First-principles data

## theta-aluminum oxide, point defect H$_{i}$, charge 0, spin 1/2, about Cs symmetry, nucleus: Al with 6 O at 1.83 to 2.01 Å, 4.29 Å from the atom with the most spin
PBEsol on HSE06 geometries results
remark: this charge is never the stable one
aluminum-27 nuclear quadrupole coupling eQV_zz/h: 4.14 MHz
Voronoi atomic spin population ρ: 0.006 electrons